formula	space group	experimental value	functional	result
CuZrSiAs	No. 129	-	r²SCAN	density 6.62 g/cm3; formation energy ΔE$_{cp}$ relative to the most competing phases 14 meV atom⁻¹; cohesive energy per atom 4.96 eV per atom; Fermi-level density of states 0.15 per eV per atom
Ag2CdSiTe3Se	Cm	-	r²SCAN	density 5.66 g/cm3; formation energy ΔE$_{cp}$ relative to the most competing phases 36 meV atom⁻¹; cohesive energy per atom 2.87 eV per atom
AgGaS$_2$O$_8$	No. 12	-	r2SCAN+rVV10	density 4.28 g/cm3; formation energy ΔE$_{cp}$ relative to the most competing phases -4 meV atom⁻¹; cohesive energy per atom 4.41 eV per atom
LaCo4B	P6/mmm	-	r²SCAN	density 8.20 g/cm3; formation energy ΔE$_{cp}$ relative to the most competing phases 96 meV atom⁻¹; cohesive energy per atom 4.94 eV per atom; Fermi-level density of states 0.56 per eV per atom
Mn3ZnC	Pm-3m	-	r²SCAN	density 6.43 g/cm3; formation energy ΔE$_{cp}$ relative to the most competing phases -26 meV atom⁻¹; cohesive energy per atom 3.87 eV per atom; Fermi-level density of states 0.38 per eV per atom
Ca$_2$CN$_2$I$_2$	No. 12	-	r2SCAN+rVV10	density 3.50 g/cm3; formation energy ΔE$_{cp}$ relative to the most competing phases 12 meV atom⁻¹; cohesive energy per atom 4.90 eV per atom
KNiTiS3	P21/m	-	r²SCAN	density 3.28 g/cm3; formation energy ΔE$_{cp}$ relative to the most competing phases -14 meV atom⁻¹; cohesive energy per atom 4.48 eV per atom
BaGdSb	I4/mmm	-	r²SCAN	density 6.27 g/cm3; formation energy ΔE$_{cp}$ relative to the most competing phases 18 meV atom⁻¹; cohesive energy per atom 3.92 eV per atom; Fermi-level density of states 0.72 per eV per atom
Sc4Mn4Si7	I4/mmm	density = 4.44 g/cm³ (Zr4Co4Ge7 type, X-ray density, X-ray diffraction)	r²SCAN	density 4.41 g/cm3; formation energy ΔE$_{cp}$ relative to the most competing phases 16 meV atom⁻¹; cohesive energy per atom 4.73 eV per atom; Fermi-level density of states 0.36 per eV per atom
NiAs-type titanium arsenide	No. 194	-	r2SCAN+rVV10	density 5.84 g/cm3; formation energy ΔE$_{cp}$ relative to the most competing phases 11 meV atom⁻¹; cohesive energy per atom 5.06 eV per atom; Fermi-level density of states 0.79 per eV per atom
BiCoTi	No. 216	-	GGA-PBEsol	density 9.96 g/cm3; formation energy ΔE$_{cp}$ relative to the most competing phases -63 meV atom⁻¹
RuNb	No. 123	-	r2SCAN+rVV10	density 10.27 g/cm3; formation energy ΔE$_{cp}$ relative to the most competing phases 80 meV atom⁻¹; cohesive energy per atom 6.92 eV per atom; Fermi-level density of states 1.10 per eV per atom
ordered K$_{0.75}$Li$_{0.25}$Pb	No. 63	-	r²SCAN	density 5.40 g/cm3; formation energy ΔE$_{cp}$ relative to the most competing phases -10 meV atom⁻¹; cohesive energy per atom 2.29 eV per atom
Li2SnS3	C2/c	density = 3.507 g/cm³ (monoclinic, X-ray density)	r²SCAN	density 3.47 g/cm3; formation energy ΔE$_{cp}$ relative to the most competing phases 8 meV atom⁻¹; cohesive energy per atom 3.59 eV per atom
trivanadium pentoxide	No. 2	V3O5 (Magnéli phase, P2/c): density = 4.76 g/cm³	r2SCAN+U	density 4.69 g/cm3; formation energy ΔE$_{cp}$ relative to the most competing phases -10 meV atom⁻¹
Mg2AlSbN4	Pmn21	-	r²SCAN	density 4.20 g/cm3; formation energy ΔE$_{cp}$ relative to the most competing phases 20 meV atom⁻¹; cohesive energy per atom 4.39 eV per atom
zinc-blende AlP	F-43m	density = 2.4 g/cm³ (cubic, 300 K), cohesive energy = 193 kcal/mol (four-coordinate structure)	r²SCAN	density 2.34 g/cm3; formation energy ΔE$_{cp}$ relative to the most competing phases -587 meV atom⁻¹; cohesive energy per atom 4.23 eV per atom
Co$_3$Mn	No. 225	-	r²SCAN	density 8.36 g/cm3; formation energy ΔE$_{cp}$ relative to the most competing phases 18 meV atom⁻¹; cohesive energy per atom 4.45 eV per atom; Fermi-level density of states 0.65 per eV per atom
Be$_2$CoFe	No. 123	-	r²SCAN	density 6.11 g/cm3; formation energy ΔE$_{cp}$ relative to the most competing phases 59 meV atom⁻¹; cohesive energy per atom 4.41 eV per atom; Fermi-level density of states 0.53 per eV per atom
RhCuTe$_4$	No. 10	-	r2SCAN0	density 7.29 g/cm3; formation energy ΔE$_{cp}$ relative to the most competing phases 15 meV atom⁻¹
AlFe$_4$Si$_3$	No. 146	-	r²SCAN	density 6.11 g/cm3; formation energy ΔE$_{cp}$ relative to the most competing phases 39 meV atom⁻¹; cohesive energy per atom 4.79 eV per atom; Fermi-level density of states 0.58 per eV per atom
TiMg$_3$BaN$_4$	No. 2	-	r²SCAN	density 4.14 g/cm3; formation energy ΔE$_{cp}$ relative to the most competing phases 12 meV atom⁻¹; cohesive energy per atom 4.63 eV per atom
cryolite (sodium aluminum fluoride)	-	density = 2.9 g/cm³ (cryolite, 298 K)	r2SCAN+rVV10	density 3.10 g/cm3; formation energy ΔE$_{cp}$ relative to the most competing phases -35 meV atom⁻¹; cohesive energy per atom 4.68 eV per atom
Ga$_2$Ni$_6$Gd$_3$	No. 229	-	r²SCAN	density 9.13 g/cm3; formation energy ΔE$_{cp}$ relative to the most competing phases -11 meV atom⁻¹; cohesive energy per atom 4.63 eV per atom; Fermi-level density of states 0.37 per eV per atom
GaCa$_2$SbN$_4$	No. 4	-	r²SCAN	density 4.75 g/cm3; cohesive energy per atom 4.22 eV per atom
Cu$_3$CaGe$_4$O$_{12}$	No. 204	-	r2SCAN+U+rVV10	density 6.34 g/cm3; formation energy ΔE$_{cp}$ relative to the most competing phases 17 meV atom⁻¹
Mn3SnGe2	P6/mmm	-	r²SCAN	density 6.94 g/cm3; formation energy ΔE$_{cp}$ relative to the most competing phases 82 meV atom⁻¹; cohesive energy per atom 3.52 eV per atom; Fermi-level density of states 0.44 per eV per atom
AlBaH$_5$	No. 33	-	r²SCAN	density 3.43 g/cm3; formation energy ΔE$_{cp}$ relative to the most competing phases -42 meV atom⁻¹; cohesive energy per atom 2.91 eV per atom
CaSb$_2$Te$_4$	No. 2	-	r2SCAN+rVV10	density 5.66 g/cm3; formation energy ΔE$_{cp}$ relative to the most competing phases 33 meV atom⁻¹; cohesive energy per atom 3.15 eV per atom
MgSnO3	R3c	-	GGA-PBEsol	density 5.67 g/cm3; formation energy ΔE$_{cp}$ relative to the most competing phases 3 meV atom⁻¹
Ti$_4$ScN$_5$	No. 12	-	r²SCAN	density 5.19 g/cm3; formation energy ΔE$_{cp}$ relative to the most competing phases 6 meV atom⁻¹; cohesive energy per atom 6.66 eV per atom; Fermi-level density of states 0.35 per eV per atom
Al$_2$BeSiN$_4$	No. 82	-	r2SCAN+rVV10	density 3.27 g/cm3; cohesive energy per atom 5.95 eV per atom